Calculated properties

OH-terminated amorphous SiO2 (4.1 OH nm⁻²), reaction C5H15N2Si* + H* → CH4 + C4H12N2Si* at a full inhibitor layer of tris(dimethylamino)(methyl)silane (bound by SiMe(NMe2)3 + H* → SiC5H15N2* + C2H7N; 1.4 per nm²), supercell area of 1.45 nm²
functional: transition-state theory on optB88-vdW//r2SCAN+rVV10
remark: r2SCAN+rVV10 missed its lab check on layers' densities and losses; one patch of a glass that a learned potential made; the slab has a lower form
Arrhenius activation energy for desorption of the gaseous product at 250 °C: 0.13 eV
decadic logarithm of the rate constant for release of the gaseous product from the surface in s⁻¹ at 250 °C: 11.0